First-principles data

AlTi<sub>4</sub>N<sub>5</sub> (R-3m)
functional: a learned potential, on a structure that the potential relaxed and DFT didn't
volume after relaxation with a machine-learning interatomic potential instead of DFT: 9.18 Å^3/atom
energy of formation ΔE<sub>f</sub> from a machine-learned interatomic potential at the geometry optimized with that potential rather than DFT: -1.684 eV atom⁻¹
MLIP energy above competing phases (MLIP-relaxed structure, no DFT relaxation): 78 meV/atom

Ta<sub>4</sub>Ni<sub>2</sub>Rh<sub>7</sub>Pt<sub>7</sub> (P4/mmm)
functional: r2SCAN meta-GGA
E<sub>form</sub>: -0.56 eV atom⁻¹